Computed values

WC gives hexagonal ordered Mo<sub>0.5</sub>W<sub>0.5</sub>Te<sub>2</sub> (P-6m2) a calculated VBM–CBM gap of 0.74 eV.
HSE06 predicts that monoclinic CaMgZn<sub>4</sub>As<sub>4</sub> (P2/m) has a calculated VBM–CBM gap of 0.76 eV.